We ran r2SCAN+rVV10 on a freestanding HfO2 membrane with (011) faces and 8 cation layers, derived from the polar oIII polymorph (Pca2_1) (polar c axis, coverage of 1 HF per 37 Å² on each face) (remark: not checked against measurements; includes the effect of the field from its faces' net charge; it may have no barrier to the lower form; only metastable) and found that its half the slab's total excess 2D stress along the 5.22 Å lattice vector (tensile positive) is -1.44 N/m, its surface excess stress per side of the slab, at right angles to the 5.22 Å cell axis (negative if compressive) is 0.74 N/m and its absolute excess shear stress per surface along the 5.22 Å lattice vector is 0.15 N/m.